| crystal | space group | case | theory | remark | formation energy [eV] |
|---|---|---|---|---|---|
| InGaAs₂ | P-4m2 | neutral missing In atom (site 1 of 2), 24-atom simulation cell, with respect to the elemental phases | DFT (PBEsol) | - | 3.08 |
| GeSi₅N₈ | I-4 | neutral missing N atom (next to 1 Ge and 2 Si), 28-atom simulation cell, with respect to the elemental phases | DFT (LDA) | doubtful: it includes the strain energy of another functional's geometry | 4.95 |
| Hf2Ti2CN3 | R-3m | neutral C vacancy, 32-atom cell, from the pure elements | DFT (PBE) | - | 1.98 |
| ilmenite-type zinc metagermanate | - | neutral Zn antisite on the Ge site, 40-atom simulation cell, with respect to the elemental phases | PET-OMat-S (machine-learned potential) | - | 3.98 |